DFT results

Calculations on TiFe4Co4 (I4/mmm) with DFT-r2SCAN yield a density of 7.92 g/cm³, an energy above competing phases of 84 meV/atom, a cohesive energy of 4.85 eV/atom and a states at Fermi level of 0.56 per eV per atom.